## C$_2$H$_2$* → 2 CH* on B-precovered Rh(111) (23.8 B/nm²), 1.01 nm² cell
r²SCAN+rVV10//rev-vdW-DF2 results
remark: the same calculation in rev-vdW-DF2 missed its lab check on clean surfaces' barriers; the surface itself rearranges; the layer rearranges into a lower form than its reference; the layer has a lower arrangement that the search missed; counts from the reactant's rearranged layer; the top may be too high, as its layer is in a higher form than the reactant's; the slab's lower magnetic state isn't used
activation energy from the adsorbed reactant: 1.15 eV
reverse activation barrier from the separately adsorbed products: 1.61 eV